Simulation summary

am-InGaZnO4, In atom (bonded to 5 O; 3.05 Å from the defect) at interstitial H (charge +1; as a hydroxyl; nearest metals Ga at 2.5 Å, Zn at 2.5 Å, Zn at 2.7 Å, Ga at 2.8 Å and Ga at 3.0 Å)
functional: HSE06 on r2SCAN geometries
remark: such values missed their lab check, which had only other elements; a learned potential made the glass; includes a lasting rearrangement of the glass
¹¹⁵In NQCC (C_Q): 124 MHz